Simulation summary

Crystal & Space group & System & Functional & Result \\
\hline
Ti3Ir2Ge3 & #189 & - & DFT (r2SCAN) & a 7.073 Å; lattice constant c 2.919 Å \\
Y2AuCuSi2 & P-6m2 & - & DFT (r2SCAN) & a 4.184 Å; lattice constant c 7.810 Å; theoretical density 6.934 g/cm3; average nearest-neighbor distance ⟨dNN⟩ 2.635 Å; shortest interatomic distance 2.416 Å \\
MgNiN & P42/mmc & Sn substituting for Mg, 1 in 8 & DFT-PBEsol & a 3.469 Å; lattice constant c 6.074 Å; avg. dopant–NN distance (4 neighbors) 2.444 Å; atomic volume change ΔΩ/Ω0 3.238 % \\
ordered PtS0.4Se1.2Te0.4 & #1 & bismuth atom occupying a tellurium lattice site (Bi(Te)) (site 1 of 2), 1/4 substitution & r2SCAN+D3(BJ) & a 3.760 Å; unit-cell edge length b 5.179 Å; lattice constant c 16.43 Å; avg. dopant–NN distance (3 neighbors) 2.737 Å; atomic volume change ΔΩ/Ω0 -0.566 % \\
Mg3La3PdAu2 & #189 & - & DFT (r2SCAN) & a 7.854 Å; lattice constant c 4.218 Å; theoretical density 7.296 g/cm3; average nearest-neighbor distance ⟨dNN⟩ 2.980 Å; shortest interatomic distance 2.777 Å \\
cadmium silicon diphosphide chalcopyrite & - & zinc atom occupying a cadmium lattice site (Zn(Cd)), doped with 25% zinc & hybrid DFT (HSE06) & a 5.618 Å; lattice constant c 10.50 Å; avg. dopant–NN distance (4 neighbors) 2.440 Å; atomic volume change ΔΩ/Ω0 -2.500 % \\
MgPdF6 & #148 & sodium atom occupying a magnesium lattice site (Na(Mg)), 1/4 substitution & DFT (r2SCAN) & a 4.981 Å; lattice constant c 13.71 Å; avg. dopant–NN distance (6 neighbors) 2.177 Å; atomic volume change ΔΩ/Ω0 2.393 % \\
CaCu2O3 & #59 & cobalt atom occupying a calcium lattice site (Co(Ca)), 1/8 substitution & DFT (r2SCAN) & a 4.052 Å; unit-cell edge length b 10.01 Å; lattice constant c 3.513 Å; avg. dopant–NN distance (6 neighbors) 2.162 Å; atomic volume change ΔΩ/Ω0 -2.369 % \\
Sn2Ge2SeTe3 & Cm & - & DFT-PBEsol & a 7.333 Å; unit-cell edge length b 4.231 Å; lattice constant c 14.29 Å; theoretical density 6.421 g/cm3; average nearest-neighbor distance ⟨dNN⟩ 2.894 Å; mean interatomic distance between selenium and its 6 nearest neighbouring atoms 2.919 Å \\
Co2ZnSi & #225 & - & DFT (r2SCAN) & a 5.560 Å; theoretical density 8.168 g/cm3; average nearest-neighbor distance ⟨dNN⟩ 2.407 Å; shortest interatomic distance 2.407 Å \\
VIr2Co & #123 & - & DFT (r2SCAN) & a 3.764 Å; lattice constant c 3.613 Å \\
ordered LaAg2In0.5Ga1.5 & #115 & - & DFT (r2SCAN) & a 4.476 Å; lattice constant c 10.96 Å \\